Computed values

crystal, symmetry, system, theory, remark, isotropic component of the aluminum-27 hyperfine interaction [MHz], ²⁷Al dipolar hyperfine coupling b (A∥ = a_iso + 2b) [MHz]
alpha-alumina, -, "substitutional antimony impurity at the aluminum site, charge +1, spin 1/2, about C3 symmetry, nucleus: Al with 6 O at 1.84 to 1.98 Å, 3.25 Å from the atom with the most spin, mean of 3 alike", r2SCAN on HSE06 geometries, this charge is never the stable one; the isotropic part lacks core polarization, -3.24, 0.44
wurtzite AlN, P63mc, "Ge on Al's site, charge 0, spin 1/2, about Cs symmetry, nucleus: Al with 4 N at 1.86 to 1.89 Å, 3.2 Å from the atom with the most spin", PBEsol on HSE06 geometries, this charge is never the stable one; the isotropic part lacks core polarization, 20.9, 1.66